hydroxylated m-HfO2(-111) with terminal and bridging OH coverages of 2.3 and 2.3 nm⁻², C atom (bonded to 3 H and N; one of 4 alike) of intact adsorbed SiH2(NMe2)2, surface coverage 0.76 nm⁻²; PBEsol ΔSCF on r2SCAN+rVV10 geometries (remark: its lab check passed, but had no case like this; a bond of the surface opens); E_B(C 1s) (adsorbate-free surface E_vac = 0, calibrated to one experimental line): 290.43 eV
cubic Sc2O3 in Ia-3, Mg on Sc's site next to interstitial H, charge 0, C1 symmetry, atom: the defect's H, with 1 O and 1 Mg as neighbours; DFT-r2SCAN; Einstein frequency along the stiffest axis (all other atoms fixed): 2733 cm^-1; Einstein-oscillator wavenumber ν̃_E for one atom vibrating along its second-stiffest axis in an otherwise rigid lattice: 1170 cm^-1; single-atom vibrational frequency in the softest direction with all other atoms frozen: 924 cm^-1